First-principles data

At the r²SCAN+rVV10 level, CaBi2S4 (Pnma) (at 300 K) shows a size of cubic forces relative to harmonic forces in per cent for classical thermal motion of 20, a four-phonon share of heat-carrying phonon scattering in per cent of 7 and a tunnelling contribution as a percentage of thermal conductivity of 22. At the r²SCAN+SOC level, free carriers (electrons) in stannite Ag$_2$CdGeSe$_4$ (I$\bar{4}$2m) (remark: The undoped crystal's own electrons and holes change the coefficient by 10 μV/K or more up to 10¹⁸ per cm³ at 600 K and up to 10¹⁹ at 900 K, and the second set's often at heavier doping and lower temperature too. Those values hang on the gap, and on giving electrons and holes the same relaxation time. r2SCAN usually makes a gap too narrow. HSE06 gives these bands a gap of 0.81 eV) shows a maximum S²σ/τ at 300 K of 0.92 ×10¹⁰ W/(m K² s), a maximum S²σ/τ at 600 K of 2.6 ×10¹⁰ W/(m K² s) and a maximum S²σ/τ at 900 K of 6.2 ×10¹⁰ W/(m K² s).